hydrogen-passivated (2×1) reconstruction of the silicon (001) surface, outside the reaction site, reaction SiH3Cl(g) → SiH3* + Cl* (dissociative adsorption) at the two atoms of one dimer (bare Si and bare Si), periodic surface cell, 2.36 nm² by HSE06-D3(BJ)//r2SCAN+rVV10 with a CCSD(T) cluster correction (remark: r2SCAN+rVV10 missed its lab check on barriers) -> E_a from the adsorbed state 0.32 eV, E_TS − E(separated reactants) -0.16 eV, barrier for the reverse reaction 2.30 eV, ΔE‡_overall, largest rise from any state to a subsequent one 0.32 eV
amorphous In-Ga-Zn oxide (In:Ga:Zn = 4:2:3), In atom (bonded to 5 O at 2.07 to 2.37 Å), defect-free, quenched sample 4 by LAK on r2SCAN geometries (remark: such values missed their lab check, which had only other elements; a learned potential made the glass) -> ¹¹⁵In quadrupole coupling C_Q (eQV_zz/h) -126 MHz
low-density a-InGaZnO4 model with ρ = 4.75 g·cm⁻³, O atom (bonded to 2 In and 1 Ga; 3.94 Å from the defect) at interstitial H (charge +1; as a hydroxyl; nearest metals In at 2.6 Å, In at 2.6 Å, Ga at 2.8 Å, Zn at 3.4 Å and In at 3.5 Å) by LAK on r2SCAN geometries (remark: such values missed their lab check; a learned potential made the glass) -> ¹⁷O C_Q 4.61 MHz
gold in No. 225, (001)-oriented single crystal, current in the (001) plane at 90° to [110], completely diffuse boundary scattering at the surfaces by r2SCAN + a Boltzmann size-effect model -> film resistivity ρ at t = 5 nm, T = 295 K 8.67 μΩ·cm, film resistivity ρ at t = 10 nm, T = 295 K 6.25 μΩ·cm, film resistivity ρ at t = 20 nm, T = 295 K 4.72 μΩ·cm
θ-TaN(0001), with a full layer of NH in the places of the next N, HfCl4 adsorbed, 0.89 nm² supercell, gas pressure 10 Pa by transition-state theory on optB88-vdW//r2SCAN+rVV10 (remark: not checked against measurements; its electronic state is in doubt) -> log10 of the fractional coverage of physisorbed or chemisorbed intact molecules in equilibrium with the gas at 250 °C, not counting reactions -2.2
the gas-phase reaction AlH(N(CH3)2)2 → AlH2(N(CH3)2) + CH3NCH2 by optB88-vdW//PBE0-D3(BJ) (remark: the same calculation in ωB97M-V missed its lab check on main-group barriers) -> Eyring activation enthalpy at 298 K (single step) 157.3 kJ mol⁻¹
CH3F adsorbed on α-cristobalite SiO2(101) with 4.9 single silanols per nm², coverage 0.61 per nm², intact by ωB97M-V//r2SCAN+rVV10 (remark: the same calculation in r2SCAN+rVV10 missed its lab check) -> energy of adsorption, negative when adsorption is favorable -0.40 eV
baddeleyite-type hafnia, P_O, oxygen site having 4 hafnium neighbours, mean distance 2.20 Å, excess of spin-up over spin-down worth 0 μB at charge +5 and 1 μB at charge +4, charge +5 relaxed to a metastable form by HSE06 hybrid DFT (remark: it has rearranged away from the named sites; one charge is never the lowest (negative U); an unsure charge correction) -> configuration-coordinate difference ΔQ between the q = +5 and q = +4 equilibrium geometries 6.80 amu^½ Å, maximum atomic displacement between charge states +5 and +4 0.87 Å
interstitial H in a non-crystalline In-Ga-Zn mixed oxide (In:Ga:Zn = 1:3:2 by moles of metal), Fermi energy at E_C, chemical potential set by ½H2 by HISS (remark: a learned potential made the glass; not checked against measurements) -> standard deviation of the formation energy over sites, charge state +1 0.24 eV, site-to-site spread (1σ) in the formation energy of the -1 state with only the hydride counted for the -1 state 0.28 eV
bare Ru(0001) surface, (cyclopentadienyl)trimethoxohafnium adsorbed on a full inhibitor layer of aniline (bound by aniline → C6H6N* + ½ H2; 1.9 per nm²), simulation cell cross-section 1.57 nm² by transition-state theory on r2SCAN+rVV10 (remark: not checked against measurements; with estimated vibrations) -> Arrhenius E_des for intact molecular desorption at 250 °C 1.27 eV, log10 of the desorption prefactor of the molecularly adsorbed species in s⁻¹ at 250 °C 23.1, log10 of the molecular desorption rate constant in s⁻¹ at 150 °C 7.9, log10 of the molecular desorption rate constant in s⁻¹ at 250 °C 10.9, log10 of the molecular desorption rate constant in s⁻¹ at 350 °C 12.8
bond-breaking step that turns adsorbed CH3N(CH)CH2CH2N(CH3)CH3 into adsorbed CH3N(CH)CH2CH2N(CH2)CH3 plus hydrogen adatom on Al/Co-terminated CoAl(110) by harmonic transition-state theory on rev-vdW-DF2 (remark: this method missed its lab check on barriers) -> log10 k_f(200 °C) in s⁻¹ 3.5, log10 k_f(300 °C) in s⁻¹ 5.0, log10 k_f(400 °C) in s⁻¹ 6.0, log₁₀(k_−1/s⁻¹), reverse step, per site with θ = 1 for each reacting adsorbate, T = 300 °C 4.0
heavily gallium-doped ZnO (P63mc, 2.78% of the zinc replaced, 1.2×10²¹ dopant atoms/cm³), neutral dopants arranged periodically, fixed undoped r2SCAN cell, without spin-orbit interaction by r2SCAN meta-GGA (remark: the same calculation in HSE06 missed its lab check) -> Drude effective mass in the c direction of the dopant-free host with the same number of electrons in rigid bands 0.457 m_e, optical effective mass perpendicular to the c axis (undoped host, rigid bands, same electron concentration) 0.477 m_e
V_O in amorphous In-Ga-O (In:Ga = 1:5 at. ratio), N = 180 atoms, sample 1 by HSE06 hybrid DFT (remark: a learned potential made the glass; not checked against measurements) -> activation energy for long-range migration out of the deepest trap site, charge +2 1.65 eV
Ru(0001) / 3-atomic-plane TiN(111) (rock salt, N termination) / Ru(0001), with hcp Ru, stack listed bottom to top, 9:7:9 surface unit cells, maximum strain 1.6%, twist between close-packed rows of successive crystals 19° then 19° by r2SCAN + Landauer transport (remark: this method missed its lab check on sharp joins of pure metals; an idealized interface) -> resistance–area product (RA) 3.05 fΩ m², mean probability of electron backscattering at the interface 83.9 %, area-normalized Landauer conductance 0.2749 ×10¹⁵ S/m²
gaseous MoCp(OMe)⁺, quartet, cation of: (cyclopentadienyl)(methoxo)molybdenum by PBE0-D3(BJ)//ωB97X-D3(BJ) (remark: the doublet is spin-contaminated, so the true gap may differ much) -> ΔE_el(quartet → doublet) 0.50 eV
gaseous SCl2, name: sulfur dichloride by r2SCAN-D4//ωB97X-D3(BJ) (remark: not checked against measurements) -> vertical ionization energy 9.28 eV, vertical electron affinity 0.47 eV, anion vertical detachment energy 3.40 eV
a-Si3N4 with 4.3 NH2/nm² and 4.3 NH/nm², reaction N-H* + Ru(EtCp)2 → N-Ru(EtCp)* + EtCpH (Ru(EtCp)2 = bis(ethylcyclopentadienyl)ruthenium) at a full inhibitor layer of HCOOH (bound by HCOOH + NH2* → CHO2* + NH3; 4.3 per nm²), less one molecule per cell,, 1.16 nm² supercell, gas pressure 10 Pa by transition-state theory on HSE06-D3(BJ)//r2SCAN+rVV10 (remark: not checked against measurements; its edge-sharing tetrahedra may be unusually reactive; one patch of a glass that a learned potential made; the separated products may be too high; the slab has a lower form; with estimated vibrations) -> activation energy from the local Arrhenius slope for gaseous product desorption at 250 °C 1.25 eV, base-10 logarithm of the product desorption rate constant in s⁻¹ at 250 °C 6.3
gas-phase dissociation AlH2(iBu)⁺ → AlH(iBu)⁺ + H by ωB97M-V//ωB97X-D3(BJ) (remark: not checked against measurements) -> reaction energy for dissociation at 0 K 0.99 eV
gas-phase reaction RhF4 → RhF3 + F by optB88-vdW//PBE0-D3(BJ) (remark: not checked against measurements) -> ΔH_298K of reaction 339.1 kJ mol⁻¹
adsorbed Ta monomer on the clean (001) surface of beta-Mo2N by rev-vdW-DF2 (remark: the same calculation in r2SCAN+rVV10 missed its lab check on barriers; the adatom is metastable, as it's lower once it enters or rearranges the surface) -> lowest hopping diffusion barrier 0.991 eV
a-Ga2O3, O atom (bonded to 3 Ga; to 4 Ga without the defect; 2.13 Å from the defect) at an O vacancy holding one H (charge +1; as H on metal; the missing O was bonded to 3 Ga; nearest metals Ga at 1.9 Å, Ga at 2.2 Å, Ga at 2.3 Å, Ga at 3.3 Å and Ga at 3.7 Å) by LAK on r2SCAN geometries (remark: such values missed their lab check; a learned potential made the glass) -> ¹⁷O C_Q 5.46 MHz
amorphous oxide of In and Zn in the atomic ratio 1:3, O atom (bonded to 4 Zn; 3.44 Å from the defect) at interstitial H (charge +1; as a hydroxyl; nearest metals Zn at 2.2 Å, Zn at 2.3 Å, In at 2.7 Å, In at 2.8 Å and Zn at 2.9 Å) by r2SCAN meta-GGA (remark: not checked against measurements; a learned potential made the glass; without the cell's charged background, about 0.2 eV higher per unit of positive charge; with the core hole its sign may differ) -> initial-state O 1s core-level shift (CLS) from the mean O binding energy in the defect-free film 0.24 eV, O 1s binding energy shift without final-state effects, relative to the same atom in the absence of the defect 0.13 eV
entrance-channel complex of the gas-phase WF6 + AlH3 → WHF5 + AlH2F exchange reaction, S = 0 by PW6B95-D3(BJ)//ωB97X-D3(BJ) (remark: not checked against measurements) -> H_rel (298 K, separated reactants as zero) -19.3 kJ mol⁻¹
intermediate in the gas-phase ligand-exchange reaction MoOF4 + AlI3 → MoOF3I + AlFI2, off-pathway species, S = 0, with both reactant-side and product-side bonds by ωB97X-D3(BJ) -> d(Mo–F) for the bond broken by the reaction 2.06 Å, Mayer bond index of the Mo-F bond that the reaction cleaves 0.39, d(Al–I) for the bond broken by the reaction 2.56 Å, Mayer bond index of the Al-I bond that the reaction cleaves 0.76, Mo-I internuclear distance for the bond formed in going from reactants to products 3.00 Å, Mayer bond order (MBO) of the Mo–I bond created during the reaction 0.61
AlI3 adsorbed on the Al/Ni termination of NiAl(110) by rev-vdW-DF2 (remark: this method missed its lab check on binding energies) -> ΔG of adsorption at 200 °C and a pressure of 10 Pa, harmonic adsorbate model -0.73 eV, ΔG of adsorption at 300 °C and a pressure of 10 Pa, harmonic adsorbate model -0.47 eV, ΔG of adsorption at 400 °C and a pressure of 10 Pa, harmonic adsorbate model -0.21 eV
amorphous In-Ga oxide (In:Ga = 1:1), O atom (bonded to 1 In and 2 Ga; 3.58 Å from the defect) at interstitial H (charge -1; as H on metal; nearest metals Ga at 1.7 Å, In at 2.0 Å, Ga at 2.7 Å, In at 3.3 Å and In at 3.3 Å) by LAK on r2SCAN geometries (remark: such values missed their lab check; a learned potential made the glass; usually not the lowest form at this charge) -> ¹⁷O C_Q 4.18 MHz
nitrogen substituting for silicon with added hydrogen close to the interface between Al2O3 and Si(001), in the silicon, 3.5 Å away from interface 1 with Al2O3, top (001) face by HSE06 hybrid DFT (remark: one site in one model; includes a wider rearrangement of the stack; the passivant doesn't stay bonded at the defect; not checked against measurements) -> hydrogen binding energy at ε_F = ε_VBM(Si), taking interstitial H at a depth of 7.9 Å in Si as the reference (positive when binding is favourable) 1.19 eV
a-AlOF, reaction Al* + 3 F* → Al vacancy + AlF3(g) at a top Al atom (originally bonded to 4 F and 2 O), rebuilt surface geometry, in-plane cell area 1.39 nm² by ωB97M-V//r2SCAN+rVV10 (remark: not checked against measurements; one site of one small amorphous model) -> E_des of the etch product 5.40 eV
the gas-phase addition OsO4 + HCl → OsO3(OH)Cl by transition-state theory with Eckart tunneling on ωB97M-V//ωB97X-D3(BJ) (remark: not checked against measurements; may be far slower at low pressure) -> log10 of the high-pressure-limit rate constant (cm³ molecule⁻¹ s⁻¹) at 100 °C -25.6, log10 of the high-pressure-limit rate constant (cm³ molecule⁻¹ s⁻¹) at 200 °C -22.9, log10 of the high-pressure-limit rate constant (cm³ molecule⁻¹ s⁻¹) at 300 °C -21.0, log10 of the high-pressure-limit rate constant (cm³ molecule⁻¹ s⁻¹) at 400 °C -19.7
amorphous oxide of In and Zn in the atomic ratio 1:2, In atom (neighbours O at 2.09, 2.09, 2.09, 2.16 and 2.29 Å; nearest metal In at 3.22 Å; 3.16 Å from the defect) at an O vacancy holding one H (charge 0; as H on metal; the missing O was bonded to 1 In and 2 Zn; nearest metals Zn at 1.8 Å, Zn at 2.0 Å, In at 2.1 Å, In at 3.2 Å and Zn at 3.3 Å) by r2SCAN meta-GGA (remark: a learned potential made the glass; it may ionize in a larger cell; this form is never the stable one in HSE06) -> spin-up minus spin-down s-electron count in the atomic PAW sphere 0.005 electrons, on-site p spin magnetisation within the PAW radius 0.002 electrons, d-projected spin population within the atomic PAW sphere 0.001 electrons
bare W(110) surface, reaction MoOF4 → MoF4* + O* at a full inhibitor layer of acetylacetone (enol) (bound by Hacac → C5H7O2* + ½ H2; 2.7 per nm²), less one molecule per cell,, simulation cell cross-section 1.48 nm² by r2SCAN+rVV10 (remark: not checked against measurements) -> energy of the transition state with respect to the separated reactants -4.29 eV, activation barrier relative to the adsorbed state 0.29 eV, change in transition-state energy due to the inhibitor (inhibited − uninhibited, most favorable site on each) -0.02 eV, reaction energy before product desorption, relative to the separated reactants -5.24 eV
transition state of the gas-phase ligand metathesis of HfCl4 with SiH2Cl2 yielding HfHCl3 and SiHCl3, elementary reaction 2 of 2 in the spin-singlet route by ωB97X-D3(BJ) -> modulus of the imaginary frequency ω‡ 27 cm^-1, length of the extra hafnium-chlorine bond connecting the two reaction partners 2.92 Å, Mayer bond order for the additional inter-reactant Hf-Cl bond 0.19, total Hirshfeld charge of the reactant 1 fragment -0.12 e